Computed values

At the PBEsol level, the band of the bend of OH bonded to Si (mixed with the Si-O stretch of OH bonded to Si; motion of the slab's own bonds; the higher in wavenumber of 2 such; 2 modes per cell) at the reacting site before the step O-SiMe3* + HfCl4 → O-HfCl3* + SiMe3Cl (earlier: SiMe3(NMe2) binds at O-H and loses NMe2 as HNMe2) on SiO$_{2}$(101) (α-cristobalite, 4.9 single silanols/nm²) (1.6 nm² cell) (remark: not checked against measurements) shows an absolute IR intensity A per cell (E-field perpendicular to the surface) of 11 km/mol.